Compound & Symmetry & Case & Theory & Remark & Result & experiment \\
\hline
GeSiSn & C2/m, No. 12 & (0 0 1) surface plane, 10.6 Å layer with hydrogen surface passivation & PBE & - & ionisation energy 4.7 eV & - \\
NbS$_{3}$SeW & P3m1, No. 156 & neutral vacant S site (Va$_{S}$) (site 3 of 3), 24-atom supercell at +2% (0001) epitaxial strain & GFN1-xTB (tight binding) & - & electronic DOS in a window of about ±0.4 eV centered on the Fermi energy 0.566 states/eV per atom & - \\
B$_{2}$Ru & Pmmn, No. 59 & Co dopant on a Ru site (Co$_{Ru}$), sublattice concentration 1/8 & r2SCAN & - & substitution energy E$_{sub}$ 1.1 eV & - \\
Ti3ZrO8 & P-42m & - & PBEsol & - & mean atomic volume 10 Å^3/atom & - \\
Ba$_{2}$HfO$_{9}$SrTi$_{2}$ & Cmmm, No. 65 & - & PBE & doubtful & hole effective mass (harmonic mean over directions) 1.260 mₑ & - \\
HfO$_{4}$W & P$\bar{1}$, No. 2 & (1 0 0) surface plane, slab thickness = 10.0 Å & PBE & - & electron affinity (EA) 3.4 eV & - \\
C$_{2}$HfZr & R$\bar{3}$m, No. 166 & (11$\bar{2}$0) surface plane, slab thickness = 6.6 Å & LDA & - & work function 3.2 eV & - \\
Ge$_{2}$Sn & P3m1, No. 156 & neutral antisite Ge on the Sn sublattice (Ge$_{Sn}$) (site 2 of 2), supercell of 24 atoms & r2SCAN+rVV10 & - & electronic DOS in a window of about ±0.4 eV centered on the Fermi energy 0.059 states/eV per atom & - \\
AlSiSr & P$\bar{6}$m2, No. 187 & Cd dopant on an Al site (Cd$_{Al}$), sublattice concentration 1/8 & r2SCAN & - & substitution energy E$_{sub}$ 0.1 eV & - \\
hexagonal Li3Sb & P63/mmc & (0001) surface, 12.5 Å film & RPBE+D3 & - & electron affinity (EA) 2.2 eV & Li3Sb (hexagonal, P63/mmc): electron affinity = 2.9 eV (n-type) \\
Al5GaP2As3Sb & Cm & - & SCAN & doubtful: it includes the strain energy of another functional's geometry & ΔH$_{f}$ -0.5 eV atom⁻¹ & - \\
AlGa$_{2}$InO$_{6}$ & R3, No. 146 & - & HSE06@PBE & - & calculated energy gap 4.6 eV & - \\